DFT results

Within PBE, CaCN2 (R-3m, No. 166) (-0.8% biaxial strain in the (0001) plane) is found to have an electron effective mass of 0.62 mₑ.
NbTiH4 (P4/mmm, No. 123) was studied in MS2, where its volume equals 7.4 Å³/atom.
Within PET-OMat-S (machine-learned potential), GaInO3 II is found to have a minimum optical phonon frequency ω_min at the Γ point (imaginary modes negative) of 81.20 cm^-1, a mean phonon thermal conductivity κph at a temperature of 300 K of 16.83 W/(m K), a phonon thermal conductivity κph in the plane normal to c at room temperature of 18.14 W/(m K), a κL along the c axis at room temperature of 14.22 W/(m K) and an isotopically pure lattice thermal conductivity κ_pure at room temperature, averaged over x, y and z of 16.90 W/(m K).
TiMoN2 (P-6m2, No. 187) (on the lattice of HfTiN2) was studied in r2SCAN (remark: doubtful), where its phonon contribution to the basal-plane electrical resistivity at room temperature equals 97.08 micro-ohm cm, its c-axis electron-phonon resistivity at room temperature equals 112.0 micro-ohm cm, its λe-ph equals 1.568 and its electron MFP at room temperature equals 1.021 nm.
Within r2SCAN, Ca4S3O (Pm-3m, No. 221) (remark: doubtful: it includes the strain energy of another functional's geometry) is found to have an excess enthalpy over a mechanical mixture of Fm-3m CaO and Fm-3m CaS of 191.9 meV atom⁻¹.
ZnSc (Fd-3m, No. 227) was studied in PBEsol, where its average DOS within approximately ±0.2 eV of the Fermi level equals 1.481 states/eV per atom, its average Fermi velocity equals 1.955 10⁵ m/s, its ħω_p (directional average) equals 3.316 eV and its mean ρ0 × λ over crystal directions equals 12.87 10⁻¹⁶ Ω m².
Within PBE, AgLaSb2 (P4/nmm, No. 129) (remark: doubtful) is found to have an average DOS within approximately ±0.2 eV of the Fermi level of 0.271 states/eV per atom.
SnAuSc (P63/mmc, No. 194) (on the lattice of LiAuSn) was studied in r2SCAN, where its ⟨dNN⟩ equals 2.821 Å and its mean distance d_avg of the 14 nearest atoms from the Sc site equals 3.099 Å.
Within PBEsol, BaB2H2 (P-3m1, No. 164) (remark: without LO-TO splitting) is found to have a highest Γ-point phonon frequency of 2392 cm^-1.
Within SevenNet-l3i5 (machine-learned potential), MoRuTi2 (P4/mmm, No. 123) is found to have a shear modulus (VRH average) of 49.14 GPa, a Hill Young's modulus EH of 135.7 GPa, a C11 of 265.1 GPa, a C12 of 151.4 GPa, a C13 of 147.3 GPa and a C33 of 279.6 GPa.
Within PBEsol, alpha-AlLiO2 (+1.12% shear strain between [0001] and [1-100]) is found to have a ⟨dNN⟩ of 1.957 Å, a minimum distance from Li to its nearest neighbors of 2.085 Å and a first-shell Li bond distance (max.) of 2.112 Å.
Within PET-OMAD-S (machine-learned potential), BaCu2Se2 (I4/mmm) is found to have a heat of formation of -0.88 eV per atom.
Within PET-OMat-S (machine-learned potential), B6P (R-3m, No. 166) (-1.2% biaxial strain in the (0001) plane) is found to have a volume of 8.6 Å³/atom.
AuCu3-type YIn3 (Pm-3m) (+0.5% biaxial strain in the (001) plane) was studied in PET-MAD-S 1.6 (machine-learned potential), where its total energy per atom referenced to zero strain equals 0.308 meV atom⁻¹ and its average in-plane stress (tensile positive) equals 0.400 GPa.
In experiments on unstrained Au (Fm-3m), the plasma energy is 9 eV, the plasma energy is 9 eV (approximate, Drude plasma energy) and the plasma energy is 9.02 eV (Drude fit to measurements, epsilon infinity taken as 1). Within r2SCAN, face-centered cubic Au (+2% biaxial strain in the (001) plane) is found to have an average DOS within approximately ±0.2 eV of the Fermi level of 0.269 states/eV per atom, an average Fermi velocity of 14.33 10⁵ m/s, a ħω_p (directional average) of 9.112 eV, an intraband plasma frequency ωp (E ∥ ab) of 9.121 eV, an ωp ∥ c of 9.092 eV and a mean ρ0 × λ over crystal directions of 8.564 10⁻¹⁶ Ω m².
Within PBEsol, D022 Al3V is found to have an average DOS within approximately ±0.2 eV of the Fermi level of 0.206 states/eV per atom and an average Fermi velocity of 2.160 10⁵ m/s.